[r2SCAN+D3(BJ)] Cu2TeI6 (R-3, #148) (remark: doubtful): reciprocal of the direction-averaged inverse hole effective mass = 0.652 m₀